Calculations on Mg2Pt2ZnIn (P-4m2) (at 2 GPa) with DFT (LDA) yield a DOS within ~0.2 eV of EF of 0.403 states/eV per atom.
With DFT (r2SCAN), we obtain for orthorhombic CaAuO2 (Cmmm) a heat of formation of -1.7 eV atom⁻¹.
Calculations on tetragonal YGe2 (I41/amd) with GAM yield a heat of formation of -0.2 eV atom⁻¹.
With MACE-MPA-0 (machine-learned potential), we obtain for monoclinic Ta3NbC5 (Cm) a lowest optical phonon frequency at Γ (imaginary shown as negative) of 90.25 cm-1.
With DFT (PBEsol), we obtain for monoclinic Cd2Hg2S3Se (Pm) a calculated energy band gap of 0.0 eV.
With DFT (PBEsol), we obtain for tetragonal Au3Ag (I4/mmm) a DOS within ~0.2 eV of EF of 0.273 states/eV per atom, a ⟨vF⟩ of 12.22 10⁵ m/s, a GH of 30.54 GPa, a Young's modulus E in the Hill approximation of 86.16 GPa, an elastic modulus C11 of 184.0 GPa and an elastic modulus C12 of 148.0 GPa.
With hybrid DFT (HSE06), we obtain for monoclinic WMo2Te6 (C2/m) (remark: doubtful: it includes the strain energy of another functional's geometry) a heat of formation of -0.1 eV atom⁻¹.
With PBEsol+D3, we obtain for monoclinic MgSbTe2I (C2/m) (remark: doubtful: it includes the strain energy of another functional's geometry) a heat of formation of -0.6 eV atom⁻¹.
With PET-OMat-S (machine-learned potential), we obtain for ZrNb2Si2C5 (P3m1) (P3m1 order with 30% unlike pairs) an elastic modulus C44 of 22.26 GPa, a maximum phonon frequency at Γ (simulation cell) of 837.2 cm-1, a relative energy taking the P3m1 atomic ordering with 20% unlike-species pairs as zero of 18.10 meV/atom, a Hill-averaged Poisson ratio of 0.365, a speed of sound (longitudinal, polycrystalline) of 6.971 km s⁻¹ and a S-wave velocity of the polycrystalline material of 3.211 km s⁻¹.
Calculations on rhombohedral Mg2Sc2Pt3 (R-3m) with PET-OMat-S (machine-learned potential) yield an average volume per atom of 19 Å³/atom.
With DFT (PBEsol), we obtain for rhombohedral Ga2In5As2Sb5 (R3m) an average volume per atom of 31 Å³/atom.
With DFT (r2SCAN), we obtain for Cu3Au-type Ni3In (shear strain of +3.6% between the [110] and [001] directions) a DOS within ~0.2 eV of EF of 0.694 states/eV per atom, a ⟨vF⟩ of 2.958 10⁵ m/s, a spin polarisation of the electronic states near the Fermi level of -63.76 %, a largest on-site spin moment of 0.356 μB, a strain-induced change in total energy of 5.775 meV/atom and a shear stress of 4.011 GPa.
Calculations on monoclinic Pb2SnZnS4 (Pm) (at 8 GPa) with hybrid DFT (HSE06) yield a calculated lowest direct bandgap of 1.736 eV and a harmonic mean of the directional hole effective masses of 0.378 m₀.
With OFR2, we obtain for rhombohedral Ni3CuAl3 (R3m) a DOS within ~0.2 eV of EF of 0.926 states/eV per atom.
Calculations on orthorhombic SeO2 (P212121) (shear strain of +1.2% between the [100] and [001] directions) with SCAN yield a harmonic mean of the directional hole effective masses of 7.573 m₀.
Calculations on monoclinic RbAg2AuS2 (C2/m) (ordered, space group C2/m, 33% unlike pairs) with DFT (r2SCAN) yield a heat of formation of -0.5 eV atom⁻¹.
Calculations on monoclinic Na2MnSnO4 (P2/m) (collinear AFM, moments changing sign from one (100) plane to the next) with DFT (r2SCAN) yield a mass per unit volume of 4.982 g/cm³ and a ⟨dNN⟩ of 2.175 Å.
With hybrid DFT (HSE06), we obtain for rhombohedral TlSbTe2 (R3m) a heat of formation of -0.2 eV atom⁻¹.
With r2SCAN+D3(BJ), we obtain for orthorhombic CuC2N3 (Cmcm) (uniaxial strain ε = +2% along [001]) (remark: doubtful) a harmonic mean of the directional hole effective masses of 1.107 m₀.
With DFT (LDA), we obtain for Hf2Zr3N4 (P-3m1) (remark: doubtful) a DOS within ~0.2 eV of EF of 0.455 states/eV per atom.
With N12, we obtain for tetragonal CHN (remark: doubtful: it includes the strain energy of another functional's geometry) a heat of formation of 0.3 eV atom⁻¹.
With DFT (PBEsol), we obtain for MnTaMoIr (P42/mmc) an average volume per atom of 15 Å³/atom.
Calculations on monoclinic In2AlTeSe2 (Cm) ((001)-plane biaxial strain: -3%) with HSE06+D3 yield a cell length a of 20.33 Å, a lattice constant b of 3.905 Å, a lattice constant c of 9.165 Å, a mass per unit volume of 5.125 g/cm³, a ⟨dNN⟩ of 2.585 Å and a shortest In–neighbor distance in the first coordination shell of 2.590 Å.
Calculations on orthorhombic TaV2C2 (Immm) with hybrid DFT (HSE06) yield a calculated energy band gap of 0.0 eV.